Computed values

Formula & Symmetry & Theory & Result \\
\hline
tetragonal barium strontium titanium oxide (BaSrTiO$_{4}$) & No. 107 & r2SCAN meta-GGA & powder SHG coefficient 0.58 pm/V; maximum SHG coefficient d for parallel pump and harmonic polarizations 1.42 pm/V; Miller's ratio 0.012 pm/V \\
ZnInGaTe4 & I-4 & r2SCAN meta-GGA & powder SHG coefficient 86.0 pm/V; maximum SHG coefficient d for parallel pump and harmonic polarizations 118 pm/V; Miller's ratio 0.167 pm/V \\
rhombohedral InNb$_{3}$(PO$_{4}$)$_{6}$ & No. 146 & r2SCAN meta-GGA & powder SHG coefficient 1.59 pm/V; maximum SHG coefficient d for parallel pump and harmonic polarizations 2.18 pm/V; Miller's ratio 0.138 pm/V \\
russellite BWO & - & r2SCAN meta-GGA & powder SHG coefficient 7.08 pm/V; maximum SHG coefficient d for parallel pump and harmonic polarizations 9.60 pm/V; Miller's ratio 0.069 pm/V \\
hexagonal BABF & No. 190 & r2SCAN meta-GGA & powder SHG coefficient 0.69 pm/V; maximum SHG coefficient d for parallel pump and harmonic polarizations 1.00 pm/V; Miller's ratio 0.149 pm/V \\
trigonal ordered MgSe$_{0.5}$S$_{0.5}$ & No. 156 & r2SCAN meta-GGA & powder SHG coefficient 0.94 pm/V; maximum SHG coefficient d for parallel pump and harmonic polarizations 1.10 pm/V; Miller's ratio 0.035 pm/V \\
AgIn3Se5 & P1 & r2SCAN meta-GGA & powder SHG coefficient 50.0 pm/V; maximum SHG coefficient d for parallel pump and harmonic polarizations 82.9 pm/V; Miller's ratio 0.180 pm/V \\
monoclinic selenium disulfide & No. 5 & r2SCAN meta-GGA & powder SHG coefficient 46.3 pm/V; maximum SHG coefficient d for parallel pump and harmonic polarizations 95.6 pm/V; Miller's ratio 0.274 pm/V \\
tetragonal strontium tin tantalum oxide (SrSnTa$_{2}$O$_{7}$) & No. 119 & r2SCAN meta-GGA & powder SHG coefficient 2.32 pm/V; maximum SHG coefficient d for parallel pump and harmonic polarizations 3.17 pm/V; Miller's ratio 0.035 pm/V \\
SnGe2Si & I-42d & r2SCAN meta-GGA & powder SHG coefficient 32.1 pm/V; maximum SHG coefficient d for parallel pump and harmonic polarizations 43.9 pm/V; Miller's ratio 0.009 pm/V \\
orthorhombic strontium germanate & No. 19 & r2SCAN meta-GGA & powder SHG coefficient 0.32 pm/V; maximum SHG coefficient d for parallel pump and harmonic polarizations 0.44 pm/V; Miller's ratio 0.038 pm/V \\
orthorhombic Na$_{2}$(H$_{2}$SeO$_{3}$)(SeO$_{4}$)·H$_{2}$O & No. 36 & r2SCAN meta-GGA & powder SHG coefficient 0.86 pm/V; maximum SHG coefficient d for parallel pump and harmonic polarizations 0.99 pm/V; Miller's ratio 0.223 pm/V \\
Sr5(BO3)3Cl & C2221 & r2SCAN meta-GGA & powder SHG coefficient 0.46 pm/V; maximum SHG coefficient d for parallel pump and harmonic polarizations 0.62 pm/V; Miller's ratio 0.063 pm/V \\
3R-WSe2 & R3m & r2SCAN meta-GGA & powder SHG coefficient 15.1 pm/V; maximum SHG coefficient d for parallel pump and harmonic polarizations 20.5 pm/V; Miller's ratio 0.012 pm/V \\
Bi2GeO5 & Cm & r2SCAN meta-GGA & powder SHG coefficient 4.37 pm/V; maximum SHG coefficient d for parallel pump and harmonic polarizations 7.99 pm/V; Miller's ratio 0.100 pm/V \\
half-Heusler ZrCoBi & - & r2SCAN meta-GGA & powder SHG coefficient 41.5 pm/V; maximum SHG coefficient d for parallel pump and harmonic polarizations 56.7 pm/V; refr. index 4.317; Miller's ratio 0.008 pm/V \\
rhombohedral Ag$_{3}$VSe$_{3}$S & No. 160 & r2SCAN meta-GGA & powder SHG coefficient 9.05 pm/V; maximum SHG coefficient d for parallel pump and harmonic polarizations 11.6 pm/V; Miller's ratio 0.069 pm/V \\
AgMgAsO4 & I-4 & r2SCAN meta-GGA & powder SHG coefficient 0.68 pm/V; maximum SHG coefficient d for parallel pump and harmonic polarizations 0.93 pm/V; Miller's ratio 0.105 pm/V \\
orthorhombic calcium pyrotantalate & No. 36 & r2SCAN meta-GGA & powder SHG coefficient 1.14 pm/V; maximum SHG coefficient d for parallel pump and harmonic polarizations 1.73 pm/V; Miller's ratio 0.036 pm/V \\
irarsite (IrAsS) & No. 198 & r2SCAN meta-GGA & powder SHG coefficient 2.49 pm/V; maximum SHG coefficient d for parallel pump and harmonic polarizations 3.40 pm/V; refr. index 3.719; Miller's ratio 0.001 pm/V \\
orthorhombic Sr2AlSbS5 & Cmc21, #36 & r2SCAN meta-GGA & powder SHG coefficient 5.67 pm/V; maximum SHG coefficient d for parallel pump and harmonic polarizations 7.22 pm/V; Miller's ratio 0.044 pm/V \\
tetragonal gallium vanadate & No. 82 & r2SCAN meta-GGA & powder SHG coefficient 2.63 pm/V; maximum SHG coefficient d for parallel pump and harmonic polarizations 3.60 pm/V; Miller's ratio 0.460 pm/V \\
orthorhombic MgGaON & No. 29 & r2SCAN meta-GGA & powder SHG coefficient 0.40 pm/V; maximum SHG coefficient d for parallel pump and harmonic polarizations 0.57 pm/V; Miller's ratio 0.014 pm/V \\
cubic ordered Mg$_{0.25}$Hg$_{0.75}$S & No. 215 & r2SCAN meta-GGA & powder SHG coefficient 38.6 pm/V; maximum SHG coefficient d for parallel pump and harmonic polarizations 52.8 pm/V; refr. index 2.679; Miller's ratio 0.164 pm/V \\